Calculated properties

crystal, case, functional, remark, result
"hydroxylated monoclinic HfO2(-111), with 2.3 terminal OH and 2.3 bridging OH per nm²", "reaction OH* + BuSH → SBu* + H2O (BuSH = butanethiol), 1.31 nm² cell", rev-vdW-DF2//r2SCAN+rVV10, r2SCAN+rVV10 missed its lab check on barriers; a lower path may exist, barrier height measured from the adsorbed state 0.33 eV; apparent barrier (transition state vs. separated reactants) -0.73 eV
clean (100)-oriented TiN surface, "reaction [C6H5O3P]H* + Ru(EtCp)2 → [C6H5O3P]Ru(EtCp)* + EtCpH (Ru(EtCp)2 = bis(ethylcyclopentadienyl)ruthenium) at a full inhibitor layer of phenylphosphonic acid (bound by PhPO3H2 → PC6H6O3* + ½ H2; 4.5 per nm²), supercell area of 1.78 nm²", r2SCAN+rVV10, "not checked against measurements; from a constrained structure, not a true saddle; its electronic state is in doubt", barrier height measured from the adsorbed state 7.18 eV
"Si(100)-(2×1), with one H on each dimer atom, carrying the product of Si-H* + Ru(cymene)(chd) → Si-Ru(cymene)(chd·H)*", "reaction Ru(cymene)(chd·H)* + H2 → Ru(chd·H)(H2)* + cymene (with further changes of bonds), supercell area of 1.18 nm²", HSE06-D3(BJ)//r2SCAN+rVV10, not checked against measurements; a lower path may exist; the precursor's own reaction is doubtful, barrier height measured from the adsorbed state 1.23 eV; apparent barrier (transition state vs. separated reactants) 1.14 eV
bare Ru(0001) slab, "reaction Cu(hfac)2 → Cu(hfac)* + hfac* (Cu(hfac)2 = bis(hexafluoroacetylacetonato)copper), supercell area of 1.57 nm²", r2SCAN+rVV10, this method missed its lab check on barriers; a higher saddle may lie on the way; an unconfirmed saddle; crowded by its periodic images; the adsorbed molecule has a nearly broken bond, barrier height measured from the adsorbed state 1.01 eV
amorphous Ta₂O₅ with 4.7 OH/nm² after O-H* + Ru(cymene)(chd) → O-Ru(cymene)(chd·H)*, "reaction Ru(cymene)(chd·H)* + H2 → Ru(chd·H)(H2)* + cymene (with the co-reactant's H-H bond parted), supercell area of 1.27 nm²", optB88-vdW//r2SCAN+rVV10, "not checked against measurements; a lower path may exist; an approximate top, which may be no true saddle; an unconfirmed saddle; one patch of a glass that a learned potential made; the slab has a lower form", barrier height measured from the adsorbed state 1.08 eV; apparent barrier (transition state vs. separated reactants) 0.93 eV
"hydroxylated monoclinic ZrO2(-111), with 4.5 bridging OH per nm², carrying the product of O-H* + Mo(NtBu)2(NMe2)2 → O-Mo(NtBu)2(NMe2)* + HNMe2", "reaction Mo(NtBu)2(NMe2)* + H2 → MoH(NtBu)(NHtBu)(NMe2)*, supercell area of 1.33 nm²", rev-vdW-DF2//r2SCAN+rVV10, not checked against measurements, barrier height measured from the adsorbed state 1.71 eV; apparent barrier (transition state vs. separated reactants) 1.62 eV; ΔEr for forming the adsorbed products from the non-interacting reactants 0.32 eV
β-phase Si₃N₄ (0001) facet with areal densities [Si-H] = 6.0 nm⁻² and [NH] = 6.0 nm⁻², "reaction N-H* + Ru(dmbd)(CO)3 → N-Ru(CO)3(dmbd·H)* (Ru(dmbd)(CO)3 = tricarbonyl(2,3-dimethylbutadiene)ruthenium), supercell area of 1.50 nm²", HSE06-D3(BJ)//r2SCAN+rVV10, r2SCAN+rVV10 missed its lab check on barriers; a lower path may exist, barrier height measured from the adsorbed state 3.13 eV; apparent barrier (transition state vs. separated reactants) 2.40 eV
bare Cu(111) slab, "reaction C4H3S* + H2O → thiophene + OH* at a full inhibitor layer of thiophene (bound by thiophene → C4H3S* + ½ H2; 4.7 per nm²), supercell area of 1.48 nm²", RPBE//r2SCAN+rVV10, r2SCAN+rVV10 missed its lab check on layers' densities and losses; a higher saddle may lie on the way; includes a rearrangement of the surface; other bonds change too; the reference surface relaxed to a lower form; the surface rearranged as it relaxed, barrier height measured from the adsorbed state 1.36 eV
(0001) facet of hexagonal La₂O₃ bearing 10.0 hydroxyl (OH) groups per square nanometer, "reaction MoO2Cl2 → MoO2Cl* + Cl*, supercell area of 1.20 nm²", ωB97M-V//r2SCAN+rVV10, "r2SCAN+rVV10 missed its lab check on barriers; a higher saddle may lie on the way; an unconfirmed saddle; includes a surface proton's move; other bonds change too; the slab has a lower form; the surface has many forms, and lower ones may exist", barrier height measured from the adsorbed state 0.11 eV
α-cristobalite SiO₂(101) slab terminated by single silanols at a coverage of 4.9 nm⁻², "reaction Mo(PhEt)2 → Mo(PhEt)* + PhEt (Mo(PhEt)2 = bis(ethylbenzene)molybdenum), supercell area of 1.63 nm²", r2SCAN+rVV10, this method missed its lab check on barriers; a lower path may exist; the products lie above the transition state, barrier height measured from the adsorbed state 2.47 eV; apparent barrier (transition state vs. separated reactants) 1.45 eV
amorphous Al₂O₃ (7.2 OH per nm²) after chemisorption of (ethylcyclopentadienyl)(dimethylpentadienyl)ruthenium as O-Ru(EtCp)* at O-H* sites with release of Hdmpd, "reaction Ru(EtCp)* + H2 → RuH(EtCp)* + H* (with that H on an atom that held the fragment), supercell area of 1.11 nm²", HSE06-D3(BJ)//r2SCAN+rVV10, not checked against measurements; a bond of the adsorbed molecule is much longer than in the gas; one patch of a glass that a learned potential made; the slab has a lower form, barrier height measured from the adsorbed state 0.87 eV
"Cu2O(100) with 5.6 bridging OH per nm² (a model of copper's native oxide), carrying the product of Ru(cymene)(chd) → C16H21Ru* + H* (by C-H scission, and then H2O leaves to the gas, taking the surface's OH with it)", "reaction Ru(cymene)(C6H7)* + H2 → Ru(C6H7)(H2)* + cymene (with the co-reactant's H-H bond parted), supercell area of 1.43 nm²", rev-vdW-DF2//r2SCAN+rVV10, "not checked against measurements; a lower path may exist; crowded by its periodic images; from a constrained structure, not a true saddle; the precursor's own reaction is doubtful", barrier height measured from the adsorbed state 1.54 eV